Simulation summary

Formula & Symmetry & Case & Functional & sum of Mg atomic spin populations [electrons] & sum of O atomic spin populations [electrons] \\
\hline
MgO & Fm-3m & vacancy of O, charge +1, spin 1/2, about Oh symmetry & PBEsol on HSE06 geometries & 0.74 & 0.26 \\